First-principles data

Formula, Theory, Remark, Result
Fm-3m Rh (111) contact on P-1 In₄Sn₃O₁₂ (001), r2SCAN+rVV10 with HSE06 band edges, this method failed a lab check: a barrier's change between two metals on one substrate, n-SBH -0.0981 eV; p-SBH 2.88 eV
P2₁3 RhSi (100) contact on Ia-3 In₂O₃ (100), r2SCAN+rVV10 with HSE06 band edges, this method failed a lab check: a barrier's change between two metals on one substrate, n-SBH -0.266 eV; p-SBH 2.87 eV
P6₃/mmc AuSn (10-11) contact on P-3m1 Mg₃Sb₂ (10-11), r2SCAN+rVV10 with HSE06 band edges, this method failed a lab check: a barrier's change between two metals on one substrate, n-SBH 0.323 eV; p-SBH 0.195 eV
P6₃22 Ni₃N (10-11) contact on Fmmm Rb₂P₃ (111), r2SCAN+rVV10 with HSE06 band edges, this method failed a lab check: a barrier's change between two metals on one substrate, n-SBH 0.258 eV; p-SBH 1.10 eV
Pm-3m TmAu (110) contact on C2/m SrBi₂O₄ (100), r2SCAN+rVV10 with HSE06 band edges, this method failed a lab check: a barrier's change between two metals on one substrate; 4f levels left out, n-SBH 0.286 eV; p-SBH 3.25 eV
Pbcn W₂C (010) contact on Imma MgB₇ (011), r2SCAN+rVV10 with HSE06 band edges, this method failed a lab check: a barrier's change between two metals on one substrate, n-SBH 0.882 eV; p-SBH 1.27 eV
Pmmn Cu3Ge(100) on P63mc BeO(10-10), r2SCAN+rVV10 with HSE06 band edges, this method failed a lab check: a barrier's change between two metals on one substrate, n-SBH 5.24 eV; p-SBH 4.35 eV
TiSi/Si (110), r2SCAN with HSE06 band edges, -, n-SBH 0.407 eV; p-SBH 0.712 eV
Fm-3m YH₂ (111) contact on R-3m Al₄C₃ (0001), r2SCAN+rVV10 with HSE06 band edges, this method failed a lab check: a barrier's change between two metals on one substrate, n-SBH 0.366 eV; p-SBH 1.78 eV
Fm-3m TiN (100) contact on I4/mcm TlInSe₂ (211), r2SCAN+rVV10 with HSE06 band edges, this method failed a lab check: a barrier's change between two metals on one substrate, n-SBH -0.357 eV; p-SBH 1.31 eV
Pm-3m TmTl (100) contact on Fd-3m CoAl₂O₄ (100), r2SCAN+rVV10 with HSE06 band edges, this method failed a lab check: a barrier's change between two metals on one substrate; 4f levels left out, n-SBH 2.38 eV; p-SBH 2.71 eV
Im-3m Nb (110) contact on F-43m NbFeSb (110), r2SCAN+rVV10 with HSE06 band edges, this method failed a lab check: a barrier's change between two metals on one substrate, n-SBH 0.494 eV; p-SBH 0.762 eV
P6/mmm ZrB2(0001) on R-3m GaGeTe(0001), r2SCAN+rVV10 with HSE06 band edges, this method failed a lab check: a barrier's change between two metals on one substrate, n-SBH 0.540 eV; p-SBH 0.264 eV
Rh (111)/MgF₂ (110) interface, r2SCAN+rVV10 with HSE06 band edges, -, n-SBH 3.36 eV
Fm-3m TiN (100) contact on Fm-3m Li₂Se (111), r2SCAN+rVV10 with HSE06 band edges, this method failed a lab check: a barrier's change between two metals on one substrate, n-SBH 1.25 eV; p-SBH 2.43 eV
P6/mmm AlB₂ (10-12) contact on I4₁/amd YVO₄ (100), r2SCAN+rVV10 with HSE06 band edges, this method failed a lab check: a barrier's change between two metals on one substrate, n-SBH 0.440 eV; p-SBH 4.01 eV
Rh₂Ge/Si (110), r2SCAN with HSE06 band edges, -, n-SBH 0.474 eV; p-SBH 0.645 eV
P63/mmc NiAs(10-10) on Fm-3m CaS(100), r2SCAN+rVV10 with HSE06 band edges, this method failed a lab check: a barrier's change between two metals on one substrate, n-SBH 2.09 eV; p-SBH 1.31 eV
P6₃/mmc Zr₃Al₃C₅ (0001) contact on P2₁2₁2₁ BaSiO₃ (001), r2SCAN+rVV10 with HSE06 band edges, this method failed a lab check: a barrier's change between two metals on one substrate, n-SBH 0.263 eV; p-SBH 6.20 eV
TaN on CdSe(10-10), r2SCAN with HSE06 band edges, this method failed a lab check: a barrier's change between two contacts on one III–V crystal; this method failed a lab check: a barrier's change between two nitrides or other such compounds on Si or Ge, n-SBH -0.155 eV; p-SBH 1.57 eV
Rh(111) on Ga2O3(010) (β-gallia structure), r2SCAN+rVV10 with HSE06 band edges, -, n-SBH 1.40 eV
Sb (0001)/InTaO₄ (010) interface, r2SCAN+rVV10 with HSE06 band edges, -, n-SBH 2.16 eV
I-4 Ni₃P (100) contact on C2/c Li₃TaO₄ (001), r2SCAN+rVV10 with HSE06 band edges, this method failed a lab check: a barrier's change between two metals on one substrate, n-SBH 2.38 eV; p-SBH 3.78 eV
P6₃/mcm Ti₅Si₃ (10-10) contact on P-3m1 Ba₃MgNb₂O₉ (11-20), r2SCAN+rVV10 with HSE06 band edges, this method failed a lab check: a barrier's change between two metals on one substrate, n-SBH 0.244 eV; p-SBH 4.01 eV
Ta (110)/Ti-terminated CaTiO₃ (010) interface, r2SCAN+rVV10 with HSE06 band edges, -, n-SBH 0.280 eV
P6₃/mmc Hf (10-10) contact on Fd-3m C (100), r2SCAN+rVV10 with HSE06 band edges, this method failed a lab check: a barrier's change between two metals on one substrate, n-SBH 3.39 eV; p-SBH 1.92 eV
Pt(111) on BaF2(111) (fluorite structure), r2SCAN+rVV10 with HSE06 band edges, -, n-SBH 4.54 eV
Im-3m W (110) contact on Pnma BaCu₂Se₂ (001), r2SCAN+rVV10 with HSE06 band edges, this method failed a lab check: a barrier's change between two metals on one substrate, n-SBH 0.895 eV; p-SBH 0.794 eV
P6₃/mmc Mg (0001) contact on P-3m1 SrZn₂P₂ (0001), r2SCAN+rVV10 with HSE06 band edges, this method failed a lab check: a barrier's change between two metals on one substrate, n-SBH 0.822 eV; p-SBH 0.624 eV
Nb (100) contact to 1L InSe, r2SCAN+rVV10 with HSE06 band edges, "the sheet didn't stay whole; this method failed a lab check: a barrier's change between two contacts, against spectra", n-SBH 0.935 eV; p-SBH 1.48 eV
Au (111) contact to 1L TiS₃, r2SCAN+rVV10 with HSE06 band edges, "this method failed a lab check: a barrier's change between two contacts, against spectra", n-SBH 0.282 eV; p-SBH 0.833 eV
P4/mmm NbIr(110) on P-43m Cu3VSe4(100), r2SCAN+rVV10 with HSE06 band edges, this method failed a lab check: a barrier's change between two metals on one substrate, n-SBH 0.650 eV; p-SBH 1.05 eV